DFT results

gaseous HfCl2(NMe2), name: dichloro(dimethylamido)hafnium
functional: ωB97X-D3(BJ)
distance from central Hf to ligand Cl: 2.355 Å
Hf–N separation: 1.992 Å
angle between two Hf–Cl bonds: 128 deg
Cl–Hf–N angle: 116 deg

perovskite KNbO3, (001) film at -2% biaxial strain, space group P4mm
functional: PBEsol
remark: not checked against measurements
lowest zone-centre optical mode frequency (20-atom cell, LO–TO splitting neglected): 78 1/cm
ω_max(Γ) (optical modes, 20-atom cell, no LO-TO splitting): 908 1/cm

hydroxylated monoclinic ZrO2(-111), with 4.5 bridging OH per nm², reaction [C6H6N]* + Ru(tmm)(CO)3 → [C6H6N]Ru(tmm)(CO)2* + CO (Ru(tmm)(CO)3 = tricarbonyl(trimethylenemethane)ruthenium) at a full inhibitor layer of aniline (bound by aniline + OH* → C6H6N* + H2O; 2.3 per nm²), less one molecule per cell,, 1.33 nm² cell, gas at 10 Pa
functional: transition-state theory on ωB97M-V//r2SCAN+rVV10
remark: not checked against measurements; an unconfirmed saddle; the separated products may be too high; with estimated vibrations
log₁₀ of the net reaction rate per surface site (s⁻¹) at 150 °C, side reactions ignored: -11.9
log₁₀ of the net reaction rate per surface site (s⁻¹) at 250 °C, side reactions ignored: -9.5
log₁₀ of the net reaction rate per surface site (s⁻¹) at 350 °C, side reactions ignored: -8.0

aqueous cleavage of the Si-H bond of Si(SiH3)(CH3)(OH)-H (a cluster model of silicon with carbon) by F⁻, 3 extra explicit H2O, [etchant] = 1 M, associative pathway
functional: ωB97M-V/C-PCM//B3LYP-D4
remark: this method missed its lab check; the change with temperature is unreliable
log10 of the pseudo-first-order Eyring rate constant per bond in s⁻¹ at 80 °C and 1 mol/L etchant: 0.2

HfO2:Mg (Pca2₁, 3.12% cation-site substitution, 1.56% of O sites vacant for charge balance), (111) epitaxial film, biaxial strain of +3%, alloy modelled by one Hf31MgO63 SQS, spatially uniform switching via a tetragonal structure
functional: r2SCAN+rVV10
remark: not checked against measurements; the tetragonal structure is no minimum here, so the path may pass by others
energy barrier for polarization reversal: 34.8 meV per formula unit
ΔE(reversed − initial), same dopant site occupancy: 4.7 meV per formula unit
c-axis spontaneous polarization, half the polarization change on switching: 40.5 μC/cm2
out-of-plane spontaneous polarisation: 22.8 μC/cm2

reaction Al(EtCp)Cl2* → Al(EtCp)Cl* + Cl* on Al/Ir-terminated IrAl(110)
functional: r2SCAN+rVV10//rev-vdW-DF2
remark: this method puts whole depositions too far uphill
ΔE_r (each adsorbed species calculated separately): 0.05 eV

an isolated pair of neutral Ta and Au atoms, lowest electronic state found, spin-unrestricted
functional: scalar-relativistic PBE0
remark: unlike r2SCAN's
excess of α over β electrons at an interatomic distance of 1.8 Å: 2

α-cristobalite SiO2(101) with 4.9 F per nm², surface F atom (bonded to Si, and to Al of the adsorbate; 0.4 Å below the adsorbate-free surface's top heavy atom) beside intact adsorbed AlCl3, coverage 0.61 per nm²
functional: r2SCAN on r2SCAN+rVV10 geometries
ground-state QTAIM charge of F: -0.89 e
final-state partial charge on F from Bader analysis, including the charge of the core hole: -0.09 e

In-Ga-Zn oxide (amorphous, 1:2:1 metal atomic ratio), Zn atom (bonded to 4 O; 3.39 Å from the defect) at an O vacancy (charge 0; the missing O was bonded to 3 Ga; nearest metals Ga at 1.5 Å, Ga at 1.7 Å, Ga at 2.6 Å, Ga at 3.4 Å and Zn at 3.4 Å)
functional: r2SCAN
remark: such values missed their lab check; a learned potential made the glass; the sign means little, as η is near 1
⁶⁷Zn quadrupolar coupling constant C_Q: 24.0 MHz
electric-field-gradient (EFG) asymmetry η: 0.96

bare Mo(110), bis(tert-butylimido)bis(dimethylamido)molybdenum adsorbed on a full inhibitor layer of pyridine (bound by pyridine → C5H4N* + ½ H2; 4.6 per nm²), less one molecule per cell,, 1.54 nm² cell, gas at 10 Pa
functional: transition-state theory on r2SCAN+rVV10
remark: not checked against measurements; its electronic state is in doubt; with estimated vibrations
log10 of the equilibrium site occupancy (fraction of sites) by the intact molecule at 250 °C, neglecting reactions: -8.4

H2(ads) → 2 H(ads) on acac-covered Rh(111) (1.3 ligands nm⁻²), 1.57 nm² cell, acac: acetylacetonate
functional: RPBE//rev-vdW-DF2
E_a,rev (from separately adsorbed products): 0.56 eV
transition-state energy referenced to the vapor-phase reactant: -0.14 eV

Ta diffusion along the Σ9 (221)[1-10] STGB in fcc Cu
functional: r2SCAN
remark: this method missed its lab check; may depend on the cell's width
E_m of the Ta interstitial/interstitialcy along [1-10]: 0.72 eV
E_m of the Ta interstitial/interstitialcy along [11-4]: 1.08 eV

gaseous Zr(NH2)2(NMe2), name: diamido(dimethylamido)zirconium
functional: binary-encounter-Bethe (BEB) theory on Hartree-Fock orbitals with an ωB97M-V threshold
remark: not checked against measurements; Hartree-Fock's electronic state may differ from DFT's
total cross section for ionization by electron impact at 8 eV: 0.736 Å²
total cross section for ionization by electron impact at 10 eV: 1.34 Å²
total cross section for ionization by electron impact at 12 eV: 2.36 Å²
total cross section for ionization by electron impact at 15 eV: 4.18 Å²
total cross section for ionization by electron impact at 20 eV: 7.85 Å²
total cross section for ionization by electron impact at 30 eV: 13.0 Å²

C dangling bond (backed by three Si) near the interface of nitrided SiO2 on 4H-SiC(11-20), interface 2, 0.8 Å inside the 4H-SiC
functional: TASK
remark: one site in one model; one charge is only metastable; the same calculation in HSE06 failed its lab check
trap energy E_T − E_V for the +1/0 transition, with E_V of 4H-SiC: -0.53 eV

gas-phase reaction SiMe2(OMe)2 + HF → SiMe2F(OMe) + MeOH
functional: CCSD(T)//PBE0-D3(BJ)
remark: not checked against measurements; the barrier from the reactants' complex may be much higher
enthalpy of activation, ΔH‡, at T = 298 K for a single step, with separated reactants as the zero of enthalpy: 61.5 kJ mol⁻¹

interstitial H in amorphous In-Zn-O with an In/Zn atomic ratio of 2/1, realization no. 5 of the 168-atom cell
functional: HSE06 + transition-state theory with r2SCAN prefactors
remark: a learned potential made the glass; the activation energy is too high, to judge by measurements
E_a from an Arrhenius fit of the defect diffusivity over 100–400 °C, charge state +1: 1.36 eV
log10 of the diffusion pre-exponential factor D_0 in cm²/s, charge state +1, 100 to 400 °C: -1.0

gas-phase electron-impact dissociative ionization e + SiCl2(PH3) → SiCl(PH3)⁺ + Cl + 2e
functional: PBE0-D3(BJ)//ωB97X-D3(BJ)
remark: not checked against measurements
thermodynamic threshold energy at 0 K: 10.80 eV

zinc-blende SiGe (F-43m), vacancy of Si next to interstitial H, an ordered alloy, charge -1, spin 1, about C3v symmetry, nucleus: Ge with 3 Si at 2.40 to 2.43 Å and 1 H at 2.74 Å, with the most spin, mean of 3 alike
functional: DD-PBE0 on HSE06 geometries
remark: the isotropic part lacks core polarization
⁷³Ge Fermi contact hyperfine interaction: -90.9 MHz
anisotropic ⁷³Ge hyperfine coupling constant b (A∥ = a + 2b): -6.03 MHz

Si(111):H with one H per top Si, etch step (*Si)Ge(OH)3 + H2O(g) → *SiH + Ge(OH)4(g) (H2O breaking the last Ge-Si back bond), lateral cell area of 1.15 nm²
functional: rev-vdW-DF2//r2SCAN+rVV10
remark: not checked against measurements
E_ads of the reactant prior to reaction (more negative = stronger binding): -0.45 eV
ΔE_r from isolated reactants to desorbed products: 0.33 eV
energy of the adsorbed product state with respect to the separated reactants: 0.09 eV
energy of the desorbed gaseous product relative to its adsorbed state: 0.24 eV

wz-GaN with a cation-site Gd concentration of 33.3%, film orientation (0001), -2% biaxial strain, single quasi-random Ga32Gd16N48 supercell, mono-domain
functional: PBEsol
remark: not checked against measurements
piezoelectric constant e33: 1.01 C/m2
piezoelectric constant e31: -0.72 C/m2
piezoelectric constant e15: -0.54 C/m2
piezoelectric modulus e31,f of a laterally clamped film: -1.22 C/m2

a free-standing (100) film of 10 cation layers cut from tetragonal (P42/nmc) Hf0.5Zr0.5O2, indexed on a 3.6 × 3.6 × 5.2 Å cell, Hf and Zr in alternate planes, bare
functional: PBEsol on r2SCAN+rVV10 geometries
remark: not checked against measurements
bulk energy difference ΔE, parent phase minus monoclinic (P21/c) phase: 106.7 meV per cation

HfO2 in the tetragonal P42/nmc structure with Sr replacing 3.12% of the cations, charge-balanced by vacancies on 1.56% of the O sites, epitaxially strained to the (111) plane of the polar phase at +1% biaxial strain, in its own lowest-energy orientation, single Hf31SrO63 SQS
functional: PBEsol
remark: the same calculation in r2SCAN+rVV10 missed its lab check; the tetragonal cell is distorted, and is tetragonal only on average
energy relative to the polar orthorhombic Pca2_1 film: 31.6 meV per formula unit

amorphous Ga-Zn-O with Ga:Zn = 1:2, O atom (of a hydroxyl; neighbours Zn at 1.93 Å (which has 4 O), Zn at 2.00 Å (4 O); H at 0.973 Å; 0.97 Å from the defect) at interstitial H (charge -1; as a hydroxyl; nearest metals Zn at 2.5 Å, Zn at 2.7 Å, Zn at 2.8 Å, Ga at 2.9 Å and Ga at 3.0 Å)
functional: LAK on r2SCAN geometries
remark: such values missed their lab check; a learned potential made the glass; it may ionize in a larger cell; metals trap two of the electrons, and in HSE06 such forms are almost never as stable as charge +1; the sign means little, as η is near 1
¹⁷O C_Q: -6.65 MHz
electric-field-gradient (EFG) asymmetry η: 0.94

amorphous In-Zn-O with In:Zn = 1:1, In atom (bonded to 6 O; 3.23 Å from the defect) at interstitial H (charge -1; as H on metal; nearest metals In at 1.8 Å, Zn at 2.3 Å, Zn at 2.7 Å, Zn at 2.9 Å and Zn at 3.0 Å)
functional: r2SCAN
remark: not checked against measurements; a learned potential made the glass; usually not the lowest form at this charge; includes a lasting rearrangement of the glass; without the cell's charged background, about 0.2 eV higher per unit of positive charge; with the core hole its sign may differ
initial-state chemical shift of the In 1s binding energy from its mean in the defect-free film: -0.23 eV
initial-state ΔBE(In 1s) vs. the same atom without the defect: -0.02 eV

In-Ga-Zn oxide (amorphous, 5:1:6 metal atomic ratio), In atom (neighbours O at 2.05, 2.08 and 2.10 Å; H at 2.24 Å; nearest metal In at 2.97 Å; 2.11 Å from the defect) at an O vacancy holding one H (charge 0; as H on metal; the missing O was bonded to 2 In and 2 Zn; nearest metals Zn at 1.9 Å, Zn at 2.1 Å, In at 2.1 Å, In at 2.3 Å and In at 3.7 Å)
functional: LAK on r2SCAN geometries
remark: a learned potential made the glass; this form is never the stable one in HSE06
s-channel spin population in the atom's projector augmented-wave sphere: 0.041 electrons
atomic p spin population (PAW sphere): 0.062 electrons
d spin density integrated over the atom's PAW sphere: 0.005 electrons

AlClI3* → AlClI2* + I* on the Al-terminated Al3Ta(110) surface
functional: r2SCAN+rVV10//rev-vdW-DF2
remark: the same calculation in rev-vdW-DF2 missed its lab check; a bond is so stretched that an adsorbate may be little more than its pieces
activation energy from the adsorbed reactant: 0.04 eV

gaseous Ru(C6H6)(cod), name: (benzene)(1,5-cyclooctadiene)ruthenium
functional: ωB97X-D3(BJ)
shortest center-to-ligand Ru-C distance: 2.115 Å
maximum Ru–C distance (central atom to ligand): 2.250 Å
C6H6-Ru-cod angle: 180 degrees

isolated neutral K–Zr atom pair, ΔE = E_pair − ΣE_atom, lowest electronic state identified
functional: scalar-relativistic CCSD(T)
remark: not checked against measurements
interatomic potential energy U(r) at r = 0.4 Å: 2640.3 eV
interatomic potential energy U(r) at r = 0.45 Å: 1876.6 eV
interatomic potential energy U(r) at r = 0.5 Å: 1377.8 eV
interatomic potential energy U(r) at r = 0.6 Å: 805.2 eV
interatomic potential energy U(r) at r = 0.7 Å: 502.1 eV
interatomic potential energy U(r) at r = 0.8 Å: 321.0 eV

clean TiN(100) slab, N atom (bonded to 2 C and Hf) of intact adsorbed Hf(NMe2)4, surface concentration Γ = 0.86 nm⁻²
functional: r2SCAN ΔSCF on r2SCAN+rVV10 geometries
remark: not checked against measurements; the hole is probably overscreened in this small cell; a charge-transfer final state, so the main line may lie higher
N 1s XPS chemical shift vs. N bonded to 2 C and Hf in tetrakis(dimethylamido)hafnium vapor with the work function of the adsorbate-free surface added: -1.29 eV
final-state (screening) part of the N 1s shift (relative to N bonded to 2 C and Hf in gaseous Hf(NMe2)4, after adding the adsorbate-free surface's work function): -1.41 eV

otherwise H-terminated Ge(001)-2×1, band of the Ge-H stretch of GeH bonded to two Ge (one mode per cell) at the reacting site after the step GeH3* → GeH* + H2(g) (at the two atoms of one dimer (Ge-GeH3 and Ge-H)), lateral cell size 2.6 nm²
functional: r2SCAN+rVV10
remark: the product may have lower forms
average length of the stretching bonds: 1.603 Å
k_∥ (Cartesian, interatomic, along the bond): 11.7 eV/Å²

cubic Au (Fm-3m), iridium replacing gold at the intrinsic stacking fault on the (111) plane
functional: r2SCAN (VASP)
QTAIM charge of Ir in the site adjacent to the fault plane: 0.0 e
closest iridium–gold contact at the position nearest the plane of the fault: 2.877 Å
off-center displacement of Ir at the site closest to the fault plane: 0.01 Å
net atomic charge of Ir from Bader analysis, far from the fault: 0.0 e
shortest nearest-neighbour distance d(Ir–Au) at a site remote from the fault: 2.872 Å
Ir off-site displacement (far from the fault plane): 0.00 Å

dissociation of adsorbed PH into adsorbed H and P on Ni/Si-terminated NiSi(111)
functional: rev-vdW-DF2
remark: this method missed its lab check
activation energy from the adsorbed reactant: 0.19 eV